Cu8Se (I4/mmm)
functional: r²SCAN
formation energy: 0.05 eV/atom

CaMo2Ge2C (P4/mmm)
functional: r²SCAN
lattice constant a: 4.194 Å
lattice constant c: 5.661 Å